Hf2NiAg3 in P4mm, (110) surface, 7.2 Å film | PBEsol | theoretical band gap: 0.00 eV
beryllium zinc sulfide (BeZn<sub>4</sub>S<sub>5</sub>) in R3m, (11-20) surface plane, slab thickness = 3.7 Å | HISS | theoretical band gap: 4.74 eV